DFT results

Within DFT (PBE), I substituting for Se in WMoS3Se [P3m1] (1 in 4) (remark: doubtful: it includes the strain energy of another functional's geometry) is found to have a substitution energy E$_{sub}$ of 1.90 eV.

Within DFT (r2SCAN), PtCo (11$\bar{2}$0) [R$\bar{3}$m] (9.3 Å thick film) is found to have a near-Fermi-level density of states (DOS, window half-width ≈ 0.2 eV) of 0.974 states/eV per atom, a spin polarisation in the vicinity of the Fermi level of -67.32 % and a largest local magnetic moment (spin contribution) of 2.148 Bohr magnetons.

Within rev-vdW-DF2, a sheet of GeSn2S3Se3 [Cm] (2 layers) (remark: doubtful) is found to have an ionization energy of 5.93 eV.

A neutral Ge-site vacancy (V$_{Ge}$) (site 2 of 2) in GeSi$_2$ [P3m1] (24-atom supercell, Ge-rich conditions) was studied in DFT (PBEsol), where its ΔE$_f$ equals 2.55 eV.

Within DFT (PBEsol), Al$_2$PAs [R3m] (-1.2% in-plane biaxial strain, (0001)-oriented (pseudocubic {111})) is found to have a unit cell dimension a of 3.894 Å and a c-axis lattice parameter of 19.45 Å.

Within DFT (PBE), Ru$_3$MoSi$_4$ [P$\bar{6}$m2] (remark: doubtful: it includes the strain energy of another functional's geometry) is found to have a ΔE$_f$ of -0.40 eV/atom.

Within PBE+D3(BJ), a two-dimensional crystal of Mo$_3$WS$_8$ [Pm] (1-layer slab) is found to have a CBM depth below vacuum of 4.05 eV.

Within DFT-LDA, the (001) surface of rock-salt TiC [Fm-3m] (4.3 Å film) (remark: doubtful: it includes the strain energy of another functional's geometry) is found to have a surface energy σ of 2.24 J m-2. When TiC (Fm-3m) is measured, the mean surface energy is 1.19 J/m² (face).